DFT results

formula, functional, remark, common logarithm of the pseudo-unimolecular rate constant in s⁻¹ at 200 °C with the co-reactant at 100 Pa, common logarithm of the pseudo-unimolecular rate constant in s⁻¹ at 300 °C with the co-reactant at 100 Pa, common logarithm of the pseudo-unimolecular rate constant in s⁻¹ at 400 °C with the co-reactant at 100 Pa
the gas-phase reaction InI3 + H2S → InI2(SH) + HI, transition-state theory on r2SCAN-D4//PBE0-D3(BJ), not checked against measurements; the saddle lies below the separated products; the barrier from the reactants' complex may be much higher, 0.0, 0.5, 0.9